{"formula": "tantalum iron germanide (TaFeGe)", "sg": "P-62m", "xc": "r2SCAN", "remark": "doubtful: it includes the strain energy of another functional's geometry", "formation energy [eV per atom]": -0.2}
{"formula": "Ru2SnSi", "sg": "P-6m2", "xc": "LDA", "remark": "doubtful: it includes the strain energy of another functional's geometry", "formation energy [eV per atom]": 0.0}
{"formula": "TaW4 intermetallic", "sg": "R-3m", "xc": "PET-OMat-S (machine-learned potential)", "formation energy [eV per atom]": -0.1}
{"formula": "lead nickel telluride (Pb2Ni2Te5)", "sg": "P-3m1", "xc": "rVV10", "formation energy [eV per atom]": -0.1}